DFT results

BaCu6P2 [P4/mmm]
functional: r2SCAN
net magnetic moment μ: 0.0 Bohr magnetons per atom

CdInLiMg [F-43m]
functional: PBEsol
net magnetic moment μ: 0.0 Bohr magnetons per atom

LuMn2Si2 [I4/mmm]
functional: r2SCAN
net magnetic moment μ: 0.0 Bohr magnetons per atom

BiKS2 [P4_122]
functional: r2SCAN+rVV10
net magnetic moment μ: 0.0 Bohr magnetons per atom